Relaxed structures from a DFT study of these cases:
- a 2-atom W cluster on bare IrO2(110)
- a single W adatom on bare IrO2(110)
- a 3-atom W cluster on bare IrO2(110)
- a 4-atom W cluster on bare IrO2(110)
- a 5-atom W cluster on bare IrO2(110)
- a 6-atom W cluster on bare IrO2(110)

They can include metastable forms and reference structures, such as a clean host or a free molecule. Learned potentials proposed many of the starting structures, and made any amorphous part.

A slab (Ir36O72W5, net moment 0.4 μB), relaxed in r2SCAN+rVV10 with the first 36 atoms held:
113
Lattice="11.395 0 0 -4.3741 10.5221 0 0 0 27.2" pbc="T T F"
O 0 0 2
O 8.767 1.754 2
O 6.139 3.507 2
O 3.51 5.261 2
O 0.882 7.015 2
O -1.746 8.768 2
O 2.398 0.748 3.21
Ir 4.383 0.877 3.21
Ir 10.081 0.877 3.21
O 6.369 1.006 3.21
O -0.23 2.501 3.21
Ir 1.755 2.63 3.21
Ir 7.453 2.63 3.21
O 3.741 2.76 3.21
O 8.536 4.255 3.21
Ir -0.873 4.384 3.21
Ir 4.824 4.384 3.21
O 1.112 4.514 3.21
O 5.908 6.008 3.21
Ir 2.196 6.138 3.21
Ir 7.894 6.138 3.21
O -1.516 6.267 3.21
O 3.28 7.762 3.21
Ir -0.432 7.892 3.21
Ir 5.266 7.892 3.21
O 7.251 8.021 3.21
O 0.652 9.516 3.21
Ir -3.06 9.645 3.21
Ir 2.638 9.645 3.21
O 4.623 9.775 3.21
O 0 0 4.419
O 8.767 1.754 4.419
O 6.139 3.507 4.419
O 3.51 5.261 4.419
O 0.882 7.015 4.419
O -1.746 8.768 4.419
O 4.33 0.716 5.116
O 1.658 2.447 5.1
O -0.993 4.239 5.102
O 7.746 6.011 5.123
O 5.128 7.716 5.142
O 2.534 9.451 5.137
O 6.754 1.577 6.31
Ir 3.05 1.694 6.295
O 4.114 3.33 6.279
Ir 0.409 3.455 6.284
O 1.486 5.079 6.288
Ir 9.156 5.227 6.301
O -1.141 6.838 6.282
O 7.621 8.599 6.316
O 4.999 10.346 6.317
Ir 1.311 10.466 6.349
O 1.957 0.08 6.414
Ir 8.735 1.708 6.374
O -0.678 1.839 6.362
Ir 6.095 3.464 6.363
O 8.084 3.599 6.416
Ir 3.467 5.216 6.375
O 5.454 5.349 6.446
Ir 0.849 6.966 6.368
Ir 6.536 6.979 6.366
Ir -1.782 8.718 6.361
Ir 3.921 8.722 6.379
O 0.211 8.849 6.43
Ir 6.98 10.482 6.376
O 2.833 7.098 6.456
O 4.447 0.975 7.53
O 1.804 2.622 7.473
O -0.876 4.439 7.458
O 7.976 6.251 7.566
O 5.293 7.937 7.624
O 2.668 9.699 7.612
O 6.015 3.405 8.324
O 0.824 6.953 8.347
O -1.838 8.627 8.322
O 8.643 1.596 8.366
O 3.414 5.156 8.364
O 6.902 10.38 8.368
O -0.337 2.388 8.976
Ir 4.285 0.734 9.428
Ir 1.626 2.434 9.446
Ir -0.999 4.223 9.419
O 1.026 4.362 9.373
O 2.313 0.564 9.511
O 8.376 4.125 9.482
Ir 7.707 6.002 9.483
Ir 2.556 9.545 9.547
Ir 9.986 0.79 9.593
O 6.244 0.892 9.618
Ir 7.279 2.512 9.572
O 3.636 2.587 9.624
Ir 4.718 4.22 9.597
O 5.754 5.882 9.609
Ir 2.133 6.093 9.554
Ir -0.537 7.825 9.587
Ir 5.149 7.793 9.559
O 0.565 9.417 9.572
Ir -3.141 9.457 9.576
O 7.133 7.876 9.67
O -1.684 6.15 9.775
O 3.195 7.694 9.765
O 4.531 9.67 9.841
O 6.031 3.396 10.766
O -1.834 8.667 10.784
O 7.04 10.417 10.944
O 8.573 1.672 10.963
O 3.317 5.002 11.008
O 0.816 7.016 10.979
W 1.6 4.18 11.303
W 9.939 2.954 11.535
W -0.501 5.683 11.453
W 0.488 1.62 11.632
W 0.037 3.94 13.241

A slab (Ir36O72W5, net moment 1.6 μB), relaxed in r2SCAN+rVV10 with the first 36 atoms held:
113
Lattice="11.395 0 0 -4.3741 10.5221 0 0 0 27.2" pbc="T T F"
O 0 0 2
O 8.767 1.754 2
O 6.139 3.507 2
O 3.51 5.261 2
O 0.882 7.015 2
O -1.746 8.768 2
O 2.398 0.748 3.21
Ir 4.383 0.877 3.21
Ir 10.081 0.877 3.21
O 6.369 1.006 3.21
O -0.23 2.501 3.21
Ir 1.755 2.63 3.21
Ir 7.453 2.63 3.21
O 3.741 2.76 3.21
O 8.536 4.255 3.21
Ir -0.873 4.384 3.21
Ir 4.824 4.384 3.21
O 1.112 4.514 3.21
O 5.908 6.008 3.21
Ir 2.196 6.138 3.21
Ir 7.894 6.138 3.21
O -1.516 6.267 3.21
O 3.28 7.762 3.21
Ir -0.432 7.892 3.21
Ir 5.266 7.892 3.21
O 7.251 8.021 3.21
O 0.652 9.516 3.21
Ir -3.06 9.645 3.21
Ir 2.638 9.645 3.21
O 4.623 9.775 3.21
O 0 0 4.419
O 8.767 1.754 4.419
O 6.139 3.507 4.419
O 3.51 5.261 4.419
O 0.882 7.015 4.419
O -1.746 8.768 4.419
O 4.339 0.756 5.131
O 1.677 2.495 5.132
O -0.929 4.335 5.124
O 7.83 6.113 5.126
O 5.209 7.81 5.132
O 2.608 9.548 5.128
O 6.76 1.592 6.345
Ir 3.073 1.704 6.343
O 4.145 3.34 6.338
Ir 0.414 3.488 6.331
O 1.514 5.101 6.332
Ir 3.51 5.239 6.315
Ir 9.172 5.256 6.331
O -1.122 6.859 6.343
O 7.651 8.617 6.345
O 4.999 10.381 6.292
Ir 6.992 10.51 6.315
O 1.967 0.095 6.417
Ir 8.729 1.745 6.392
O -0.679 1.873 6.382
Ir 6.132 3.476 6.388
O 8.103 3.629 6.39
O 5.497 5.367 6.369
Ir 0.863 6.988 6.374
Ir 6.559 7.004 6.359
O 2.853 7.122 6.377
Ir -1.749 8.735 6.42
Ir 3.942 8.742 6.356
O 0.235 8.866 6.406
Ir 1.323 10.483 6.351
O 1.744 2.571 7.535
O -0.927 4.434 7.537
O 4.444 0.845 7.582
O 7.9 6.176 7.587
O 5.275 7.904 7.61
O 2.675 9.664 7.589
O 3.666 5.429 8.22
O 6.787 10.255 8.186
O 0.847 6.993 8.347
O 8.659 1.72 8.416
O 6.179 3.471 8.397
O -1.718 8.643 8.472
O -0.227 2.381 9.235
O 3.711 2.678 9.335
O 1.123 4.468 9.283
Ir 10.115 0.639 9.515
O 2.285 0.664 9.481
Ir 1.722 2.555 9.495
Ir -0.907 4.338 9.54
Ir 4.739 4.464 9.514
Ir 2.362 6.081 9.481
Ir 7.884 6.053 9.531
Ir 2.626 9.584 9.524
Ir 4.343 0.746 9.626
Ir 5.253 7.806 9.569
Ir -3.308 9.582 9.555
Ir 7.381 2.555 9.688
Ir -0.372 7.751 9.711
O 7.199 7.914 9.725
O 0.694 9.403 9.732
O 6.324 0.904 9.804
O 8.484 4.2 9.754
O 5.895 5.967 9.787
O -1.539 6.174 9.811
O 3.312 7.719 9.751
O 4.599 9.663 9.763
O 5.653 3.255 10.999
O 0.879 6.524 10.95
O 8.937 1.779 11.127
W -0.695 2.451 11.141
W 1.218 4.657 11.248
W 3.774 2.935 11.269
W -1.796 10.206 11.273
O -1.1 8.594 11.499
W 1.411 2.049 12.497
O 2.441 3.802 12.55
O 1.66 0.194 12.847

A slab (Ir36O72W5, net moment 0.4 μB), relaxed in RPBE with the first 36 atoms held:
113
Lattice="11.395 0 0 -4.3741 10.5221 0 0 0 27.2" pbc="T T F"
O 0 0 2
O 8.767 1.754 2
O 6.139 3.507 2
O 3.51 5.261 2
O 0.882 7.015 2
O -1.746 8.768 2
O 2.398 0.748 3.21
Ir 4.383 0.877 3.21
Ir 10.081 0.877 3.21
O 6.369 1.006 3.21
O -0.23 2.501 3.21
Ir 1.755 2.63 3.21
Ir 7.453 2.63 3.21
O 3.741 2.76 3.21
O 8.536 4.255 3.21
Ir -0.873 4.384 3.21
Ir 4.824 4.384 3.21
O 1.112 4.514 3.21
O 5.908 6.008 3.21
Ir 2.196 6.138 3.21
Ir 7.894 6.138 3.21
O -1.516 6.267 3.21
O 3.28 7.762 3.21
Ir -0.432 7.892 3.21
Ir 5.266 7.892 3.21
O 7.251 8.021 3.21
O 0.652 9.516 3.21
Ir -3.06 9.645 3.21
Ir 2.638 9.645 3.21
O 4.623 9.775 3.21
O 0 0 4.419
O 8.767 1.754 4.419
O 6.139 3.507 4.419
O 3.51 5.261 4.419
O 0.882 7.015 4.419
O -1.746 8.768 4.419
O 4.269 0.724 5.168
O 1.587 2.457 5.173
O -0.997 4.248 5.196
O 7.779 5.938 5.196
O 5.192 7.708 5.171
O 2.529 9.448 5.16
O 4.11 3.333 6.345
O 6.755 1.571 6.356
Ir 3.011 1.734 6.401
Ir 8.74 1.706 6.449
Ir 0.405 3.468 6.443
Ir 6.11 3.457 6.433
O 1.482 5.082 6.354
Ir 3.473 5.214 6.421
O -1.147 6.841 6.383
Ir 0.84 6.973 6.44
Ir 6.565 6.954 6.442
O 7.635 8.582 6.373
Ir 3.937 8.713 6.391
O 5.006 10.34 6.355
Ir 1.299 10.476 6.384
Ir 6.993 10.473 6.42
O 1.954 0.093 6.476
O -0.671 1.841 6.508
O 8.095 3.59 6.52
Ir 9.172 5.22 6.467
O 5.466 5.341 6.505
O 2.837 7.099 6.481
Ir -1.781 8.728 6.455
O 0.207 8.86 6.469
O 4.403 0.948 7.606
O 2.704 9.661 7.612
O 1.748 2.682 7.669
O -0.857 4.423 7.746
O 7.915 6.174 7.75
O 5.318 7.953 7.673
O 3.42 5.116 8.429
O 8.722 1.708 8.493
O 6.099 3.447 8.454
O 0.748 6.772 8.456
O -1.909 8.542 8.478
O 6.917 10.361 8.458
O 0.618 9.396 9.167
O 2.297 0.665 9.446
O 3.246 7.596 9.533
Ir 4.311 0.697 9.604
Ir 5.238 7.748 9.646
Ir 2.591 9.457 9.638
O 6.342 0.857 9.696
Ir 7.396 2.577 9.724
Ir -0.941 4.304 9.742
Ir 4.758 4.337 9.721
Ir 2.153 6.006 9.73
Ir -0.495 7.855 9.687
Ir 10.067 0.691 9.753
O -0.348 2.394 9.833
O 5.881 5.906 9.763
Ir 7.861 6.067 9.767
Ir 1.658 2.518 9.934
O 8.479 4.185 9.904
Ir -3.27 9.647 9.875
O 4.615 9.593 9.851
O 3.676 2.653 9.994
O -1.569 6.21 10.043
O 1.018 4.422 10.093
O 7.131 7.942 10.141
O 3.503 5.241 10.949
O 1.011 7.183 11.008
O 8.472 1.397 11.146
O 5.872 3.215 11.06
W 6.721 0.589 11.675
W 1.5 0.93 11.801
W 4.424 1.903 11.839
O -2.256 9.538 11.926
W -0.327 9.959 11.956
W 1.778 8.684 12.073
O 0.567 1.419 13.156

A slab (Ir36O72W5), relaxed in PBEsol with the first 36 atoms held:
113
Lattice="11.395 0 0 -4.3741 10.5221 0 0 0 27.2" pbc="T T F"
O 0 0 2
O 8.767 1.754 2
O 6.139 3.507 2
O 3.51 5.261 2
O 0.882 7.015 2
O -1.746 8.768 2
O 2.398 0.748 3.21
Ir 4.383 0.877 3.21
Ir 10.081 0.877 3.21
O 6.369 1.006 3.21
O -0.23 2.501 3.21
Ir 1.755 2.63 3.21
Ir 7.453 2.63 3.21
O 3.741 2.76 3.21
O 8.536 4.255 3.21
Ir -0.873 4.384 3.21
Ir 4.824 4.384 3.21
O 1.112 4.514 3.21
O 5.908 6.008 3.21
Ir 2.196 6.138 3.21
Ir 7.894 6.138 3.21
O -1.516 6.267 3.21
O 3.28 7.762 3.21
Ir -0.432 7.892 3.21
Ir 5.266 7.892 3.21
O 7.251 8.021 3.21
O 0.652 9.516 3.21
Ir -3.06 9.645 3.21
Ir 2.638 9.645 3.21
O 4.623 9.775 3.21
O 0 0 4.419
O 8.767 1.754 4.419
O 6.139 3.507 4.419
O 3.51 5.261 4.419
O 0.882 7.015 4.419
O -1.746 8.768 4.419
O 4.253 0.691 5.124
O 1.588 2.449 5.133
O -1.031 4.192 5.148
O 7.762 5.919 5.147
O 5.178 7.694 5.13
O 2.525 9.429 5.119
O 6.746 1.551 6.286
Ir 3.015 1.717 6.311
O 4.11 3.322 6.269
O 1.475 5.076 6.283
O -1.159 6.828 6.295
O 7.616 8.581 6.305
Ir 3.928 8.695 6.314
O 4.998 10.326 6.291
Ir 1.29 10.448 6.301
O 1.936 0.081 6.425
Ir 8.729 1.685 6.38
Ir 6.102 3.44 6.366
Ir 0.389 3.461 6.352
Ir 3.465 5.199 6.355
Ir 9.161 5.2 6.372
O 5.456 5.322 6.439
Ir 6.55 6.943 6.355
Ir 0.827 6.955 6.364
O 2.825 7.079 6.415
Ir -1.803 8.713 6.364
O 0.187 8.835 6.385
Ir 6.971 10.469 6.383
O -0.688 1.829 6.453
O 8.085 3.567 6.466
O 4.408 0.923 7.474
O 1.77 2.688 7.544
O 2.682 9.626 7.501
O -0.839 4.454 7.6
O 7.91 6.171 7.606
O 5.322 7.957 7.552
O 6.073 3.422 8.329
O 3.414 5.121 8.301
O 0.752 6.81 8.327
O -1.945 8.534 8.346
O 8.682 1.616 8.374
O 6.887 10.406 8.385
O 0.585 9.329 9.053
O 2.331 0.587 9.325
Ir 4.321 0.653 9.415
O 6.305 0.807 9.519
Ir -1.02 4.258 9.544
Ir 4.718 4.29 9.541
O 3.222 7.569 9.47
Ir -0.51 7.743 9.538
Ir 5.194 7.722 9.485
Ir 2.553 9.42 9.488
O -0.435 2.389 9.648
Ir 1.585 2.533 9.61
Ir 7.338 2.522 9.557
O 5.833 5.873 9.602
Ir 2.128 5.973 9.551
Ir 7.808 5.99 9.561
Ir -3.205 9.453 9.574
Ir 9.928 0.715 9.65
O 3.644 2.618 9.733
O 8.419 4.128 9.744
O 4.544 9.565 9.72
O 0.976 4.382 9.798
O -1.619 6.126 9.796
O 7.131 7.848 9.829
O 3.446 5.16 10.739
O 5.818 3.163 10.819
O 0.976 7.133 10.803
O 8.395 1.379 10.941
O -1.752 8.753 10.875
O 6.98 10.472 11.058
W 1.686 0.832 11.17
W 6.638 0.573 11.501
W 4.412 1.841 11.646
W -0.366 9.885 11.74
W 1.695 8.699 11.851

A slab (Ir36O72W5, net moment 1 μB), relaxed in RPBE with the first 36 atoms held:
113
Lattice="11.395 0 0 -4.3741 10.5221 0 0 0 27.2" pbc="T T F"
O 0 0 2
O 8.767 1.754 2
O 6.139 3.507 2
O 3.51 5.261 2
O 0.882 7.015 2
O -1.746 8.768 2
O 2.398 0.748 3.21
Ir 4.383 0.877 3.21
Ir 10.081 0.877 3.21
O 6.369 1.006 3.21
O -0.23 2.501 3.21
Ir 1.755 2.63 3.21
Ir 7.453 2.63 3.21
O 3.741 2.76 3.21
O 8.536 4.255 3.21
Ir -0.873 4.384 3.21
Ir 4.824 4.384 3.21
O 1.112 4.514 3.21
O 5.908 6.008 3.21
Ir 2.196 6.138 3.21
Ir 7.894 6.138 3.21
O -1.516 6.267 3.21
O 3.28 7.762 3.21
Ir -0.432 7.892 3.21
Ir 5.266 7.892 3.21
O 7.251 8.021 3.21
O 0.652 9.516 3.21
Ir -3.06 9.645 3.21
Ir 2.638 9.645 3.21
O 4.623 9.775 3.21
O 0 0 4.419
O 8.767 1.754 4.419
O 6.139 3.507 4.419
O 3.51 5.261 4.419
O 0.882 7.015 4.419
O -1.746 8.768 4.419
O 4.307 0.69 5.164
O 1.632 2.417 5.153
O -1.012 4.208 5.156
O 7.73 5.979 5.177
O 5.129 7.715 5.2
O 2.53 9.444 5.193
O 4.114 3.331 6.338
O 1.486 5.08 6.346
O -1.14 6.837 6.343
O 6.754 1.576 6.374
Ir 3.05 1.699 6.38
Ir 8.739 1.708 6.445
Ir 0.41 3.46 6.375
Ir 6.097 3.466 6.43
Ir 3.468 5.22 6.443
Ir 9.158 5.23 6.391
Ir 0.852 6.968 6.435
O 7.622 8.596 6.382
Ir -1.778 8.719 6.428
O 5 10.344 6.383
Ir 1.313 10.467 6.433
Ir 6.983 10.482 6.448
O 1.959 0.082 6.5
O -0.675 1.84 6.451
O 8.088 3.6 6.503
O 5.455 5.352 6.527
Ir 6.535 6.98 6.454
O 2.836 7.102 6.535
Ir 3.924 8.725 6.468
O 0.214 8.852 6.511
O 4.45 0.973 7.648
O 1.815 2.632 7.602
O -0.874 4.45 7.594
O 7.961 6.239 7.689
O 2.668 9.691 7.739
O 5.284 7.931 7.754
O 8.654 1.594 8.501
O 6.027 3.421 8.454
O 3.421 5.175 8.494
O 0.84 6.963 8.476
O -1.825 8.626 8.454
O 6.904 10.38 8.502
O -0.324 2.407 9.133
Ir 4.306 0.751 9.594
Ir 1.642 2.446 9.625
Ir -0.985 4.245 9.607
O 1.044 4.379 9.582
O 2.334 0.575 9.69
O 8.387 4.15 9.667
Ir 7.724 6.024 9.67
Ir 2.147 6.114 9.732
Ir 2.578 9.565 9.735
Ir 10.008 0.814 9.777
O 6.262 0.91 9.826
Ir 7.295 2.534 9.754
O 3.657 2.599 9.829
Ir 4.733 4.244 9.777
O 5.766 5.904 9.818
Ir -0.516 7.84 9.774
Ir 5.166 7.815 9.753
O 0.588 9.434 9.768
Ir -3.119 9.471 9.76
O 7.149 7.894 9.891
O -1.676 6.175 9.989
O 3.212 7.714 9.978
O 4.551 9.691 10.065
O 6.048 3.423 10.978
O -1.805 8.695 11.002
O 8.571 1.691 11.2
O 0.836 7.085 11.239
O -4.329 10.417 11.183
O 3.348 5.029 11.252
W 1.622 4.197 11.54
W -0.477 5.717 11.687
W 9.949 2.978 11.768
W 0.515 1.638 11.863
W 0.045 3.974 13.506

A slab (Ir36O72W5, net moment 0.4 μB), relaxed in PBEsol with the first 36 atoms held:
113
Lattice="11.395 0 0 -4.3741 10.5221 0 0 0 27.2" pbc="T T F"
O 0 0 2
O 8.767 1.754 2
O 6.139 3.507 2
O 3.51 5.261 2
O 0.882 7.015 2
O -1.746 8.768 2
O 2.398 0.748 3.21
Ir 4.383 0.877 3.21
Ir 10.081 0.877 3.21
O 6.369 1.006 3.21
O -0.23 2.501 3.21
Ir 1.755 2.63 3.21
Ir 7.453 2.63 3.21
O 3.741 2.76 3.21
O 8.536 4.255 3.21
Ir -0.873 4.384 3.21
Ir 4.824 4.384 3.21
O 1.112 4.514 3.21
O 5.908 6.008 3.21
Ir 2.196 6.138 3.21
Ir 7.894 6.138 3.21
O -1.516 6.267 3.21
O 3.28 7.762 3.21
Ir -0.432 7.892 3.21
Ir 5.266 7.892 3.21
O 7.251 8.021 3.21
O 0.652 9.516 3.21
Ir -3.06 9.645 3.21
Ir 2.638 9.645 3.21
O 4.623 9.775 3.21
O 0 0 4.419
O 8.767 1.754 4.419
O 6.139 3.507 4.419
O 3.51 5.261 4.419
O 0.882 7.015 4.419
O -1.746 8.768 4.419
O 4.3 0.673 5.125
O 1.629 2.4 5.109
O -1.02 4.196 5.109
O 7.715 5.968 5.133
O 2.518 9.43 5.149
O 5.116 7.7 5.154
O 6.751 1.571 6.305
Ir 3.049 1.684 6.296
O 4.11 3.325 6.269
Ir 0.405 3.447 6.28
O 1.482 5.074 6.276
Ir 9.147 5.223 6.299
O -1.147 6.833 6.273
O 7.616 8.593 6.312
O 4.996 10.341 6.31
O 1.952 0.069 6.429
Ir 8.732 1.702 6.376
O -0.684 1.829 6.368
Ir 6.09 3.458 6.365
O 8.078 3.59 6.425
Ir 3.461 5.211 6.378
Ir 0.843 6.96 6.371
Ir 6.528 6.972 6.368
Ir -1.787 8.711 6.365
Ir 3.916 8.716 6.38
O 0.205 8.841 6.446
Ir 1.306 10.459 6.352
Ir 6.976 10.475 6.38
O 5.445 5.342 6.458
O 2.826 7.091 6.469
O -0.875 4.442 7.443
O 4.452 0.975 7.527
O 1.806 2.619 7.468
O 7.961 6.24 7.56
O 5.289 7.939 7.619
O 2.67 9.696 7.609
O 6.014 3.404 8.329
O -1.841 8.618 8.334
O 8.645 1.588 8.374
O 3.406 5.153 8.368
O 0.822 6.955 8.355
O 6.899 10.375 8.377
O -0.345 2.384 8.954
Ir 4.281 0.719 9.439
Ir 1.623 2.42 9.436
Ir -1.006 4.221 9.396
O 1.018 4.349 9.36
O 2.314 0.551 9.535
O 8.367 4.124 9.492
Ir 7.7 5.997 9.499
Ir 9.986 0.789 9.607
O 6.238 0.877 9.64
Ir 7.272 2.502 9.575
O 3.629 2.572 9.627
Ir 4.709 4.216 9.598
O 5.747 5.88 9.649
Ir 2.124 6.088 9.564
Ir -0.54 7.813 9.601
Ir 5.143 7.783 9.569
Ir -3.147 9.448 9.589
O 0.567 9.409 9.619
Ir 2.55 9.535 9.558
O 7.123 7.866 9.691
O -1.697 6.143 9.765
O 3.193 7.69 9.792
O 4.527 9.663 9.837
O 6.018 3.385 10.762
O -1.84 8.655 10.791
O 7.013 10.384 10.944
O 8.549 1.643 10.954
O 3.313 4.995 10.977
O 0.823 7.033 10.977
W 1.587 4.168 11.292
W -0.494 5.672 11.421
W 9.898 2.961 11.505
W 0.437 1.621 11.582
W 0.011 3.917 13.208

A slab (Ir36O72W6, net moment 1.3 μB), relaxed in r2SCAN+rVV10 with the first 36 atoms held:
114
Lattice="11.395 0 0 -4.3741 10.5221 0 0 0 27.2" pbc="T T F"
O 0 0 2
O 8.767 1.754 2
O 6.139 3.507 2
O 3.51 5.261 2
O 0.882 7.015 2
O -1.746 8.768 2
O 2.398 0.748 3.21
Ir 4.383 0.877 3.21
Ir 10.081 0.877 3.21
O 6.369 1.006 3.21
O -0.23 2.501 3.21
Ir 1.755 2.63 3.21
Ir 7.453 2.63 3.21
O 3.741 2.76 3.21
O 8.536 4.255 3.21
Ir -0.873 4.384 3.21
Ir 4.824 4.384 3.21
O 1.112 4.514 3.21
O 5.908 6.008 3.21
Ir 2.196 6.138 3.21
Ir 7.894 6.138 3.21
O -1.516 6.267 3.21
O 3.28 7.762 3.21
Ir -0.432 7.892 3.21
Ir 5.266 7.892 3.21
O 7.251 8.021 3.21
O 0.652 9.516 3.21
Ir -3.06 9.645 3.21
Ir 2.638 9.645 3.21
O 4.623 9.775 3.21
O 0 0 4.419
O 8.767 1.754 4.419
O 6.139 3.507 4.419
O 3.51 5.261 4.419
O 0.882 7.015 4.419
O -1.746 8.768 4.419
O 4.411 0.863 5.127
O 1.782 2.615 5.12
O -0.873 4.385 5.12
O 7.87 6.157 5.12
O 5.239 7.908 5.127
O 2.639 9.648 5.134
Ir 3.082 1.743 6.332
Ir 0.456 3.503 6.316
O 8.121 3.638 6.337
O 1.528 5.131 6.338
Ir 9.194 5.267 6.316
Ir 6.568 7.026 6.332
O 1.992 0.127 6.365
O 6.783 1.621 6.366
Ir 8.768 1.75 6.363
O -0.636 1.883 6.366
O 4.155 3.374 6.353
Ir 6.137 3.508 6.358
Ir 3.512 5.262 6.358
O 5.495 5.395 6.352
O -1.109 6.886 6.365
Ir 0.882 7.02 6.363
O 2.867 7.148 6.364
O 7.657 8.643 6.366
Ir -1.752 8.771 6.381
Ir 3.944 8.776 6.359
O 0.237 8.899 6.378
O 5.038 10.392 6.379
Ir -4.367 10.521 6.381
Ir 1.331 10.516 6.359
O 1.774 2.58 7.533
O -0.872 4.385 7.488
O 7.875 6.19 7.532
O 4.393 0.871 7.576
O 5.255 7.896 7.575
O 2.637 9.645 7.607
O 8.711 1.662 8.324
O 6.122 3.507 8.316
O 3.527 5.262 8.316
O 0.939 7.108 8.324
O -1.765 8.79 8.373
O -4.354 10.502 8.373
O 8.526 4.259 9.259
O 1.123 4.511 9.266
Ir 4.414 0.851 9.511
Ir 1.825 2.64 9.545
Ir 7.441 2.641 9.528
Ir -0.874 4.384 9.476
Ir 4.825 4.385 9.55
Ir 2.21 6.129 9.528
Ir 7.825 6.129 9.543
Ir 5.236 7.918 9.511
Ir 10.059 0.853 9.559
O -0.186 2.492 9.584
O 3.807 2.727 9.624
O 5.843 6.042 9.624
O -1.559 6.276 9.581
Ir -0.409 7.916 9.558
Ir 2.638 9.646 9.558
O 2.454 0.724 9.684
O 6.373 1.005 9.719
O 3.277 7.764 9.717
O 7.196 8.045 9.684
O 0.671 9.518 9.727
Ir -3.06 9.646 9.653
O 4.605 9.774 9.726
O 8.886 1.976 10.837
O 6.33 3.764 10.849
O 3.32 5.005 10.849
O 0.764 6.794 10.836
O 0.136 0.288 10.958
O -1.881 8.48 10.958
W 0.274 2.181 11.563
W -2.017 6.587 11.559
W 9.446 3.655 11.736
W 0.206 5.112 11.73
W 2.221 3.678 11.899
W 7.433 5.089 11.899

A slab (Ir36O72W6, net moment 0.1 μB), relaxed in r2SCAN+rVV10 with the first 36 atoms held:
114
Lattice="11.395 0 0 -4.3741 10.5221 0 0 0 27.2" pbc="T T F"
O 0 0 2
O 8.767 1.754 2
O 6.139 3.507 2
O 3.51 5.261 2
O 0.882 7.015 2
O -1.746 8.768 2
O 2.398 0.748 3.21
Ir 4.383 0.877 3.21
Ir 10.081 0.877 3.21
O 6.369 1.006 3.21
O -0.23 2.501 3.21
Ir 1.755 2.63 3.21
Ir 7.453 2.63 3.21
O 3.741 2.76 3.21
O 8.536 4.255 3.21
Ir -0.873 4.384 3.21
Ir 4.824 4.384 3.21
O 1.112 4.514 3.21
O 5.908 6.008 3.21
Ir 2.196 6.138 3.21
Ir 7.894 6.138 3.21
O -1.516 6.267 3.21
O 3.28 7.762 3.21
Ir -0.432 7.892 3.21
Ir 5.266 7.892 3.21
O 7.251 8.021 3.21
O 0.652 9.516 3.21
Ir -3.06 9.645 3.21
Ir 2.638 9.645 3.21
O 4.623 9.775 3.21
O 0 0 4.419
O 8.767 1.754 4.419
O 6.139 3.507 4.419
O 3.51 5.261 4.419
O 0.882 7.015 4.419
O -1.746 8.768 4.419
O 4.314 0.724 5.126
O 1.695 2.475 5.113
O -0.946 4.25 5.112
O 7.799 6.034 5.119
O 5.141 7.773 5.129
O 2.533 9.51 5.134
O 6.741 1.567 6.294
Ir 3.044 1.697 6.332
O 4.111 3.328 6.29
Ir 0.432 3.446 6.306
O 1.489 5.075 6.289
Ir 9.168 5.2 6.301
O -1.145 6.825 6.3
Ir 6.518 6.982 6.331
O 7.614 8.589 6.293
O 4.995 10.332 6.297
O 1.951 0.076 6.422
Ir 8.732 1.689 6.351
O -0.67 1.827 6.401
Ir 6.089 3.456 6.353
O 8.082 3.577 6.375
Ir 3.462 5.213 6.381
O 5.447 5.348 6.42
Ir 0.844 6.955 6.381
O 2.825 7.094 6.448
Ir -1.79 8.713 6.365
Ir 3.908 8.715 6.362
O 0.198 8.84 6.449
Ir 1.288 10.462 6.356
Ir 6.979 10.465 6.369
O 1.812 2.66 7.517
O -0.853 4.362 7.489
O 7.886 6.147 7.494
O 4.407 0.908 7.577
O 5.254 7.932 7.583
O 2.636 9.654 7.604
O 8.615 1.456 8.312
O 5.931 3.286 8.313
O -1.833 8.667 8.331
O 6.91 10.352 8.35
O 3.383 5.159 8.391
O 0.801 6.881 8.374
O 8.428 4.062 9.127
O -0.305 2.31 9.328
O 5.822 5.876 9.438
Ir 7.815 5.937 9.449
Ir 4.316 0.714 9.504
Ir 7.332 2.455 9.495
Ir -0.981 4.171 9.459
O -1.593 6.064 9.548
Ir 2.517 9.479 9.542
O 2.373 0.595 9.592
Ir 9.927 0.666 9.565
Ir 1.732 2.483 9.585
Ir 4.696 4.2 9.575
O 1.023 4.344 9.584
Ir 2.052 5.981 9.647
Ir -0.543 7.773 9.566
Ir -3.129 9.544 9.574
O 6.269 0.833 9.712
O 3.112 7.627 9.73
Ir 5.14 7.777 9.712
O 0.541 9.373 9.681
O 3.666 2.585 9.841
O 7.18 7.888 9.812
O 4.469 9.61 9.921
O 8.709 1.838 10.814
O 6.189 3.485 10.811
O -2.001 8.453 10.855
O 3.484 5.171 11.033
O 0.476 6.604 10.988
O 6.981 10.467 11.029
W 0.142 1.836 11.227
W 5.207 6.024 11.339
W -1.254 5.761 11.508
W 7.993 7.155 11.693
W 7.362 4.769 11.808
W 9.618 3.251 11.855
